U(PO4)(OH) (Cmce) | r2SCAN+U | EFG tensor eigenvalue V_zz for H: 4.21 ×10²¹ V/m² | quadrupole asymmetry parameter for hydrogen: 0.04 | H quadrupolar coupling constant C_Q (absolute value): 0.291 MHz | highest pure quadrupole resonance frequency of hydrogen: 0.221 MHz | EFG tensor eigenvalue V_zz for P: -2.34 ×10²¹ V/m² | quadrupole asymmetry parameter for phosphorus: 0.91
tetragonal BiRh2Ca5 (I4/mcm) | DFT-r2SCAN | EFG tensor eigenvalue V_zz for Rh: -2.99 ×10²¹ V/m² | quadrupole asymmetry parameter for rhodium: 0.78 | EFG tensor eigenvalue V_zz for Bi: 3.26 ×10²¹ V/m² | quadrupole asymmetry parameter for bismuth: 0.00 | Bi quadrupolar coupling constant C_Q (absolute value): 33.3 MHz | highest pure quadrupole resonance frequency of bismuth: 5.55 MHz
orthorhombic BiPd2Sr (Pna2_1) | DFT-r2SCAN | EFG tensor eigenvalue V_zz for Sr: 3.59 ×10²¹ V/m² | quadrupole asymmetry parameter for strontium: 0.56 | Sr quadrupolar coupling constant C_Q (absolute value): 26.5 MHz | highest pure quadrupole resonance frequency of strontium: 4.29 MHz | EFG tensor eigenvalue V_zz for Bi: 31.5 ×10²¹ V/m² | quadrupole asymmetry parameter for bismuth: 0.49
orthorhombic BeZnTe2 (Pmc2_1) | r2SCAN+rVV10 | EFG tensor eigenvalue V_zz for Zn: -0.74 ×10²¹ V/m² | quadrupole asymmetry parameter for zinc: 0.01 | Zn quadrupolar coupling constant C_Q (absolute value): 2.18 MHz | highest pure quadrupole resonance frequency of zinc: 0.654 MHz | EFG tensor eigenvalue V_zz for Be: 0.041 ×10²¹ V/m² | quadrupole asymmetry parameter for beryllium: 0.76
tetragonal Co5NbSc2Si2 (P4/mbm) | DFT-r2SCAN | EFG tensor eigenvalue V_zz for Sc: -1.68 ×10²¹ V/m² | quadrupole asymmetry parameter for scandium: 0.59 | Sc quadrupolar coupling constant C_Q (absolute value): 8.93 MHz | highest pure quadrupole resonance frequency of scandium: 1.84 MHz | EFG tensor eigenvalue V_zz for Nb: -5.51 ×10²¹ V/m² | quadrupole asymmetry parameter for niobium: 0.00
orthorhombic Al2AuSc (Cmcm) | DFT-r2SCAN | EFG tensor eigenvalue V_zz for Sc: -2.44 ×10²¹ V/m² | quadrupole asymmetry parameter for scandium: 0.63 | Sc quadrupolar coupling constant C_Q (absolute value): 13.0 MHz | highest pure quadrupole resonance frequency of scandium: 2.67 MHz
Y4PdAg2Al (R-3m) | DFT-r2SCAN | EFG tensor eigenvalue V_zz for Al: -0.63 ×10²¹ V/m² | quadrupole asymmetry parameter for aluminum: 0.00 | Al quadrupolar coupling constant C_Q (absolute value): 2.25 MHz | highest pure quadrupole resonance frequency of aluminum: 0.675 MHz
monoclinic BiBaAs (C2/m) | r2SCAN+rVV10 | EFG tensor eigenvalue V_zz for Ba: -5.43 ×10²¹ V/m² | quadrupole asymmetry parameter for barium: 0.52 | Ba quadrupolar coupling constant C_Q (absolute value): 31.0 MHz | highest pure quadrupole resonance frequency of barium: 16.2 MHz | EFG tensor eigenvalue V_zz for Bi: -47.8 ×10²¹ V/m² | quadrupole asymmetry parameter for bismuth: 0.71
CdGeBi2 (I-42d) | r2SCAN+rVV10 | EFG tensor eigenvalue V_zz for Bi: -54.8 ×10²¹ V/m² | quadrupole asymmetry parameter for bismuth: 0.66 | Bi quadrupolar coupling constant C_Q (absolute value): 559 MHz | highest pure quadrupole resonance frequency of bismuth: 89.8 MHz
tetragonal Ir4NiY5 (P4/mmm) | DFT-r2SCAN | EFG tensor eigenvalue V_zz for Ni: -0.97 ×10²¹ V/m² | quadrupole asymmetry parameter for nickel: 0.00 | Ni quadrupolar coupling constant C_Q (absolute value): 3.80 MHz | highest pure quadrupole resonance frequency of nickel: 1.90 MHz
monoclinic ZrAgKTe3 (P2_1/m) | r2SCAN+rVV10 | EFG tensor eigenvalue V_zz for Zr: -4.18 ×10²¹ V/m² | quadrupole asymmetry parameter for zirconium: 0.21 | Zr quadrupolar coupling constant C_Q (absolute value): 17.8 MHz | highest pure quadrupole resonance frequency of zirconium: 5.29 MHz
triclinic ordered CaZr0.25Ti0.75SiO5 (P-1) | DFT-r2SCAN | EFG tensor eigenvalue V_zz for Zr: -12.4 ×10²¹ V/m² | quadrupole asymmetry parameter for zirconium: 0.44 | Zr quadrupolar coupling constant C_Q (absolute value): 52.8 MHz | highest pure quadrupole resonance frequency of zirconium: 15.3 MHz
triclinic Mn3MgY4O12 (P-1) | r2SCAN+U | EFG tensor eigenvalue V_zz for Mg: -0.91 ×10²¹ V/m² | quadrupole asymmetry parameter for magnesium: 0.95 | Mg quadrupolar coupling constant C_Q (absolute value): 4.40 MHz | highest pure quadrupole resonance frequency of magnesium: 1.17 MHz
orthorhombic FeZr3Sc (Pnma) | DFT-r2SCAN | EFG tensor eigenvalue V_zz for Sc: -1.38 ×10²¹ V/m² | quadrupole asymmetry parameter for scandium: 0.74 | Sc quadrupolar coupling constant C_Q (absolute value): 7.32 MHz | highest pure quadrupole resonance frequency of scandium: 1.48 MHz | EFG tensor eigenvalue V_zz for Fe: 1.92 ×10²¹ V/m² | quadrupole asymmetry parameter for iron: 0.91
triclinic La(H2PO2)3·H2O (P-1) | r2SCAN+rVV10 | EFG tensor eigenvalue V_zz for La: 8.85 ×10²¹ V/m² | quadrupole asymmetry parameter for lanthanum: 0.21 | La quadrupolar coupling constant C_Q (absolute value): 44.1 MHz | highest pure quadrupole resonance frequency of lanthanum: 9.40 MHz
orthorhombic C10H10Br2CdN2 (Pnnm) | r2SCAN+rVV10 | EFG tensor eigenvalue V_zz for Br: -13.2 ×10²¹ V/m² | quadrupole asymmetry parameter for bromine: 0.06 | Br quadrupolar coupling constant C_Q (absolute value): 98.2 MHz | highest pure quadrupole resonance frequency of bromine: 49.1 MHz
rhombohedral Sn2Mn3Se2 (R-3m) | DFT-r2SCAN | EFG tensor eigenvalue V_zz for Mn: -4.33 ×10²¹ V/m² | quadrupole asymmetry parameter for manganese: 0.11 | Mn quadrupolar coupling constant C_Q (absolute value): 34.5 MHz | highest pure quadrupole resonance frequency of manganese: 10.3 MHz | EFG tensor eigenvalue V_zz for Se: 2.78 ×10²¹ V/m² | quadrupole asymmetry parameter for selenium: 0.69
triclinic Zn4Cu7Ni (P-1) | DFT-r2SCAN | EFG tensor eigenvalue V_zz for Ni: 1.54 ×10²¹ V/m² | quadrupole asymmetry parameter for nickel: 0.65 | Ni quadrupolar coupling constant C_Q (absolute value): 6.03 MHz | highest pure quadrupole resonance frequency of nickel: 3.22 MHz
tetragonal Zn5Pd2 (P4/mbm) | DFT-r2SCAN | EFG tensor eigenvalue V_zz for Pd: -4.24 ×10²¹ V/m² | quadrupole asymmetry parameter for palladium: 0.15 | Pd quadrupolar coupling constant C_Q (absolute value): 67.7 MHz | highest pure quadrupole resonance frequency of palladium: 20.2 MHz
orthorhombic GaCo2Y2 (Immm) | DFT-r2SCAN | EFG tensor eigenvalue V_zz for Ga: 7.12 ×10²¹ V/m² | quadrupole asymmetry parameter for gallium: 0.51 | Ga quadrupolar coupling constant C_Q (absolute value): 29.4 MHz | highest pure quadrupole resonance frequency of gallium: 15.3 MHz
PdC10N2H10Cl4 (C2/m) | r2SCAN+rVV10 | EFG tensor eigenvalue V_zz for N: 1.71 ×10²¹ V/m² | quadrupole asymmetry parameter for nitrogen: 0.13 | N quadrupolar coupling constant C_Q (absolute value): 0.845 MHz | highest pure quadrupole resonance frequency of nitrogen: 0.661 MHz | EFG tensor eigenvalue V_zz for Cl: 17.0 ×10²¹ V/m² | quadrupole asymmetry parameter for chlorine: 0.06
tetragonal GaPd7Te2 (I4/mmm) | DFT-r2SCAN | EFG tensor eigenvalue V_zz for Ga: -1.67 ×10²¹ V/m² | quadrupole asymmetry parameter for gallium: 0.00 | Ga quadrupolar coupling constant C_Q (absolute value): 6.91 MHz | highest pure quadrupole resonance frequency of gallium: 3.45 MHz
hexagonal InHf4C2Se (P-6m2) | DFT-r2SCAN | EFG tensor eigenvalue V_zz for Se: 10.6 ×10²¹ V/m² | quadrupole asymmetry parameter for selenium: 0.00
tetragonal Ag7Cu2 (I4/mmm) | DFT-r2SCAN | EFG tensor eigenvalue V_zz for Cu: -0.16 ×10²¹ V/m² | quadrupole asymmetry parameter for copper: 0.00 | Cu quadrupolar coupling constant C_Q (absolute value): 0.875 MHz | highest pure quadrupole resonance frequency of copper: 0.437 MHz
trigonal CeAgRbF6 (P312) | DFT-r2SCAN | EFG tensor eigenvalue V_zz for Ce: 5.84 ×10²¹ V/m² | quadrupole asymmetry parameter for cerium: 0.00 | EFG tensor eigenvalue V_zz for F: -2.46 ×10²¹ V/m² | quadrupole asymmetry parameter for fluorine: 0.58
hexagonal Zn3Ag2Sc3 (P-62m) | DFT-r2SCAN | EFG tensor eigenvalue V_zz for Sc: 2.43 ×10²¹ V/m² | quadrupole asymmetry parameter for scandium: 0.39 | Sc quadrupolar coupling constant C_Q (absolute value): 12.9 MHz | highest pure quadrupole resonance frequency of scandium: 2.73 MHz | EFG tensor eigenvalue V_zz for Ag: 4.69 ×10²¹ V/m² | quadrupole asymmetry parameter for silver: 0.00
monoclinic KNaV4O9·2H2O (C2/c) | r2SCAN+U | EFG tensor eigenvalue V_zz for K: -1.09 ×10²¹ V/m² | quadrupole asymmetry parameter for potassium: 0.56 | K quadrupolar coupling constant C_Q (absolute value): 1.59 MHz | highest pure quadrupole resonance frequency of potassium: 0.834 MHz | EFG tensor eigenvalue V_zz for Na: 1.36 ×10²¹ V/m² | quadrupole asymmetry parameter for sodium: 0.15
tetragonal InSm2Ge2 (P4/mbm) | DFT-r2SCAN | EFG tensor eigenvalue V_zz for In: -8.47 ×10²¹ V/m² | quadrupole asymmetry parameter for indium: 0.00 | In quadrupolar coupling constant C_Q (absolute value): 158 MHz | highest pure quadrupole resonance frequency of indium: 26.4 MHz | EFG tensor eigenvalue V_zz for Ge: -11.2 ×10²¹ V/m² | quadrupole asymmetry parameter for germanium: 0.12
Tl2Sc2SnSe6 (C2/m) | r2SCAN+rVV10 | EFG tensor eigenvalue V_zz for Sn: -2.92 ×10²¹ V/m² | quadrupole asymmetry parameter for tin: 0.50
Cu3MgCr4O12 (Im-3) | r2SCAN+U | EFG tensor eigenvalue V_zz for Cu: -10.8 ×10²¹ V/m² | quadrupole asymmetry parameter for copper: 0.26 | Cu quadrupolar coupling constant C_Q (absolute value): 57.6 MHz | highest pure quadrupole resonance frequency of copper: 29.1 MHz | EFG tensor eigenvalue V_zz for Mg: 0.00 ×10²¹ V/m² | EFG tensor eigenvalue V_zz for Cr: 0.00 ×10²¹ V/m²
rhombohedral GaPd2Sc4 (R-3m) | DFT-r2SCAN | EFG tensor eigenvalue V_zz for Pd: -0.41 ×10²¹ V/m² | quadrupole asymmetry parameter for palladium: 0.00 | Pd quadrupolar coupling constant C_Q (absolute value): 6.60 MHz | highest pure quadrupole resonance frequency of palladium: 1.98 MHz | EFG tensor eigenvalue V_zz for Ga: -1.55 ×10²¹ V/m² | quadrupole asymmetry parameter for gallium: 0.00
hexagonal Al2Zn3Ca (P6/mmm) | DFT-r2SCAN | EFG tensor eigenvalue V_zz for Ca: 1.22 ×10²¹ V/m² | quadrupole asymmetry parameter for calcium: 0.00 | Ca quadrupolar coupling constant C_Q (absolute value): 1.20 MHz | highest pure quadrupole resonance frequency of calcium: 0.258 MHz | EFG tensor eigenvalue V_zz for Zn: -1.02 ×10²¹ V/m² | quadrupole asymmetry parameter for zinc: 0.77